Calculated properties

Crystal & Symmetry & System & Functional & Sphere-integrated magnetisation of the outermost copper atoms [μB] \\
\hline
monoclinic CuI2O6(10-1) surface & P21 & terminated by O (out of IO), with O, I (out of IO) and IO beneath & r²SCAN & 0.68 \\